First-principles data

HSEsol+SOC run on stannite-type Cu2HgGeTe4 (remark: doubtful: so small a gap may close between the k-points) finished: calculated E_gap = 0.08 eV
DFT-r2SCAN run on Ni3Ge [P6_3/mmc, #194], neutral vacancy on the Ni sublattice, supercell size: 24 atoms, chemical potential limit: Ni-rich finished: formation enthalpy = 0.83 eV
DFT-PBEsol run on Ba2Pd6AlB [C2/m], neutral Pd vacancy, 30-atom cell, from the pure elements (remark: doubtful: it relaxed to a cell whose proportions differ from the given one's by over 8%) finished: formation enthalpy = 1.45 eV
r2SCAN+D3(BJ) run on 2H-NbSe2 [P6_3/mmc, #194], Hf at the Nb position, 1-in-8 replacement (remark: doubtful: the cells may differ in a second way, such as a distortion that only some of them made, so their differences needn't come from the stated change) finished: near-Fermi-level density of states (DOS, window half-width ≈ 0.4 eV) = 0.594 states/eV per atom
PBEsol+DMFT run on RuCoNiAl(100) [I-4m2, #119], 3.6 Å slab finished: max. long-lived d moment (PM state) = 1.047 μ_B, largest instantaneous d-shell magnetic moment = 1.670 μ_B, quasiparticle mass enhancement 1/Z = 2.174
MACE-MPA-0 (machine-learned potential) run on CaCu6O8 [Fm-3m, #225], Cl at the O position, 1-in-32 replacement finished: ΔE_sub = 1.46 eV
DFT-r2SCAN run on SrScPt2Ga2(10-10) [P-3m1, #164], 11.4 Å slab finished: mean NN distance = 2.668 Å, height difference between the highest and lowest nuclei in the film = 10.04 Å, smallest interatomic separation = 2.436 Å
DD-RSH-CAM run on MgC2 [P4_2/mnm, #136], Au at the Mg position, 1-in-16 replacement finished: calculated largest spacing between adjacent energy levels near the Fermi level = 2.770 eV, calculated occupied-unoccupied gap = 2.770 eV, total magnetic moment per cell = 1 μ_B, maximum local spin moment = 0.488 μ_B
DFT-PBEsol run on Ti2MoAu(110) [P4/mmm, #123], 9.1 Å slab finished: surface energy γ = 2.11 J/m^2
optB88-vdW run on Li7TaO6 [R3, #146], Sn at the Li position (site 1 of 3), 1-in-14 replacement finished: total magnetic moment per cell = 1 μ_B, maximum local spin moment = 0.296 μ_B
DFT-r2SCAN run on NbIr [P4/mmm], In substituting for Nb, 1 in 16 finished: unit-cell parameter a = 2.869 Å, c-axis lattice parameter = 3.862 Å, ⟨d_NN⟩ (dopant site, 12-fold coordination) = 2.858 Å, relative change in volume per atom = 0.391 %
DFT-r2SCAN run on FeCr2Se4 [C2/m], (010) surface, 7.2 Å film finished: net spin moment = 1.43 Bohr magnetons per atom